Computed values

Compound & Symmetry & Functional & Remark & Surface-to-bulk band gap ratio (semilocal DFT) [%] \\
\hline
Ti4Sb2O11 & C2/c & derived from a search for surface states (r2SCAN) & may differ on a face or cut of like energy & 92 \\
BaCdSiSe4 & Ama2 & derived from a search for surface states (r2SCAN) & - & 95 \\
Ag2BeGeSe4 & I-4 & derived from a search for surface states (r2SCAN) & may differ on a face or cut of like energy; a learned potential puts a cut that couldn't be used 0.08 J/m² lower & 61 \\
chalcopyrite AgInS2 & I-42d & derived from a search for surface states (r2SCAN) & may differ on a face or cut of like energy & 100 \\